Simulation summary

Within PET-OMAD-S (machine-learned potential), rhombohedral Mo3 Ta4 in R3m is found to have an elastic-constant Debye temperature TD of 267.0 K. Within DFT-LDA, rhombohedral Co1 Ge1 Ni3 Si3 in R3 (biaxially strained by +3% in the (0001) plane, cell otherwise fixed) is found to have a D(E) averaged from about 0.2 eV below to about 0.2 eV above EF of 0.435 states/eV per atom. trigonal Pt1 S3 Se3 Sn2 in P3m1 (-1% uniaxial strain parallel to [1-100]) was studied in HSE06+D3, where its unit-cell edge length a equals 3.661 Å, its c-axis lattice parameter equals 17.82 Å, its theoretical density equals 6.109 g/cc, its nearest-neighbor distance averaged over all atoms equals 2.536 Å, its shortest Se–X distance (X in the first shell) equals 2.474 Å and its largest Se–ligand distance in the first coordination shell equals 2.664 Å. MgBe3Se4 in P-43m was studied in DFT (PBEsol), where its theoretical density equals 3.990 g/cc, its nearest-neighbor distance averaged over all atoms equals 2.292 Å, its unit-cell edge length a equals 5.347 Å and its mean Be-site bond distance (CN = 4) equals 2.266 Å.